- (101)-oriented FeCuSb surface in No. 129, Cu-terminated, with Fe beneath: r2SCAN outer atoms move out from slab middle (Cu) -0.33 Å
- corundum (aluminium oxide), substitutional Zr impurity at the Al site adjacent to a substitutional La impurity at the Al site: PBE0 (remark: some electrons of La_Al–Zr_Al(-2) may be the host's own) transition level above valence band (-1/-2) 8.37 eV
- barium trimolybdate in No. 14, substitutional Y impurity at the Ba site: r²SCAN with HSE06 band edges (remark: further charges may be stable) unpaired electrons (charge +1) 0.00, unpaired electrons (charge 0) 1
- AgCuAl2Se4 in I-42m, F on Se's site: r²SCAN with HSE06 band edges transition level above valence band (+1/-1) 1.07 eV, transition level below conduction band (+1/-1) 0.67 eV
- CuNb13O33 in No. 12: r2SCAN calculated band gap 1.04 eV
- (001)-oriented BeCdSi2P4 surface in No. 82, terminated by half a layer of P, with CdSi beneath, from the bulk band edges: r2SCAN ionization energy 5.84 eV
- RbZn2(HPO4)(PO4) in P-1, interstitial O: r²SCAN with HSE06 band edges zero phonon line (electron capture at charge -1) 1.86 eV, relaxation energy (electron capture at charge -1) 1.72 eV, mean phonon energy (electron capture at charge -1) 81 meV, classical barrier to nonradiative capture (electron capture at charge -1) 0.00 eV
- m-zirconium oxide, substitutional La impurity at the Zr site adjacent to a substitutional F impurity at the O site: HSE06 (remark: the host may rearrange around F_O–La_Zr(+2)) net spin moment (charge +2) 2 μB
- CuInGeSe4 in I-4, (001) surface, ending in 2 Se over CuIn, from the bulk band edges: r²SCAN+rVV10 electron affinity 4.45 eV
- (111)-oriented double perovskite Ba2MgTeO6 surface, terminated by half a layer of Mg, with BaO3 beneath, from the bulk band edges: r2SCAN ionization energy 4.31 eV
- Ba2GaNbO6 in No. 225, substitutional Si impurity at the Ga site, in the growth that favours it most: r²SCAN with HSE06 band edges (remark: further charges may be stable) formation energy with Fermi level at valence band top (charge +1) -1.23 eV, formation energy with Fermi level at valence band top (charge 0) 2.82 eV
- CaMg2As2 in P-3m1, (10-12) surface, ending in half a plane of Ca over Mg, from the bulk band edges: r2SCAN electron affinity 1.89 eV
- (010)-oriented Cd2ZnSe3 surface in No. 44, CdSe-terminated, with ZnSe beneath: r²SCAN+rVV10 surface energy 0.49 J/m2
- (10-11)-oriented NiCr3(SO4)6 surface in No. 146, terminated by 2 O, with SO beneath and, on the other side, O-terminated, with CrO beneath: r2SCAN mean surface energy 0.79 J/m², mean tensile surface stress averaged over directions -0.5 N/m
- niobium trisulfide in No. 2: r²SCAN+rVV10 layer thickness between outermost nuclei 6.22 Å, layer spacing in the crystal 9.11 Å, shortest contact between layers 3.55 Å
- (105)-oriented Cu2MgSiSe4 surface in No. 121, Se-terminated, with Cu, Si, Se and Se beneath, from the bulk band edges: r2SCAN electron affinity 3.86 eV
- barium ditelluride in No. 140, substitutional As impurity at the Te site: r²SCAN+rVV10 with HSE06 band edges unpaired electrons (charge 0) 1, unpaired electrons (charge -1) 0.00
- CuIn2PS2 in I-4m2, Ni on Cu's site, in the growth that favours it most: r²SCAN with HSE06 band edges formation energy with Fermi level at valence band top (charge +1) 0.14 eV, formation energy with Fermi level at valence band top (charge 0) 0.98 eV, formation energy with Fermi level at valence band top (charge -1) 2.66 eV
- Ba2TiSi2O8 in No. 100, substitutional Al impurity at the Ti site, in the growth that favours it most: r²SCAN with HSE06 band edges (remark: further charges may be stable) formation energy with Fermi level in mid gap 1.06 eV
- pyrite-type SiN2, substitutional S impurity at the N site, in equilibrium with the phases into which the crystal would decompose: r²SCAN with HSE06 band edges formation energy with Fermi level in mid gap 5.29 eV
- (100)-oriented Nb9WO25 surface in No. 5, O-terminated, with Nb, O (out of NbO), half a layer of O, Nb (out of NbO), O, O and O beneath: r²SCAN+U outer atoms move out from slab middle (O) 0.22 Å
- Ta2WS6 in No. 12: r²SCAN+rVV10 exfoliation energy 22.6 meV/Å², exfoliation energy 73 meV/atom, exfoliation energy from a better stacking 23.9 meV/Å², layer states at Fermi level 0.24 per eV per atom, layer band overlap 0.12 eV
- pyrite-type MgTe2 in Pa-3, Mg vacancy, in the growth that favours it most: r²SCAN+rVV10 with HSE06 band edges (remark: further charges may be stable) formation energy with Fermi level in mid gap 0.81 eV
- AgCuGa2Te2Se2 in No. 5, substitutional Mg impurity at the Cu site: r²SCAN+rVV10 with HSE06 band edges transition level above valence band (+1/0) 1.18 eV, transition level below conduction band (+1/0) 0.01 eV
- Sr2TbAlSe5 in No. 36, missing Tb atom: r²SCAN+rVV10 with HSE06 band edges (remark: further charges may be stable) unpaired electrons outside 4f shells (charge +3) 0.00, unpaired electrons outside 4f shells (charge +2) 1, unpaired electrons outside 4f shells (charge +1) 0.00, unpaired electrons outside 4f shells (charge -2) 1, unpaired electrons outside 4f shells (charge -3) 0.00
- ordered Cd0.5Zn0.5Te in No. 122, H interstitial, in the growth that favours it most: r²SCAN+rVV10 with HSE06 band edges formation energy with Fermi level at valence band top (charge +1) 1.17 eV, formation energy with Fermi level at valence band top (charge -1) 3.18 eV
- (100)-oriented Mg8AgZn2 surface in No. 12, MgZn-terminated, with Mg beneath: r2SCAN outer atoms move out from slab middle (Mg) -0.01 Å, outer atoms move out from slab middle (Zn) -0.20 Å
- (11-20)-oriented Ho3CuSiS7 surface in No. 173, terminated by Ho (out of HoS), with Ho, S (out of HoS) and S beneath: r2SCAN (remark: 4f levels left out) calculated gap at face 1.45 eV
- (11-1)-oriented monoclinic praseodymium aluminum borate surface, terminated by 2 O, with O, Al, O and B3O2 beneath, from the bulk band edges: HSE06 (remark: 4f levels left out) ionization energy 8.34 eV
- monoclinic double perovskite Sr2InNbO6, substitutional Ti impurity at the Nb site: r²SCAN with HSE06 band edges (remark: further charges may be stable) unpaired electrons (charge +1) 0.00, unpaired electrons (charge 0) 1, unpaired electrons (charge -1) 0.00
- cadmium arsenate in No. 14, self-localized hole: r2SCAN trapping energy 0.92 eV, level above valence band 2.61 eV, distortion energy 1.69 eV
- BiSiSe3 in No. 148, substitutional Cl impurity at the Se site, in the growth that favours it most: r²SCAN+rVV10 with HSE06 band edges formation energy with Fermi level in mid gap 0.81 eV